Task: estimate the RPBE result for the (20-25)[1-210] symmetric tilt grain boundary in hcp Ti (remark: not checked against measurements; may depend on the cell's size).
Answer: ideal work of separation 3.13 J m⁻²